First-principles data

According to WC, ZnInAsSe (space group R3m) (+3% biaxial strain in the (0001) plane) has an energy relative to the unstrained cell of 15.08 meV/atom and a mean in-plane stress, positive in tension of 3.176 GPa. At the SevenNet-0 (machine-learned potential) level, D022 VPt3 (space group I4/mmm) (-2.4% biaxial strain in the (001) plane) shows an energy relative to the unstrained cell of 12.68 meV/atom and a mean in-plane stress, positive in tension of -5.853 GPa.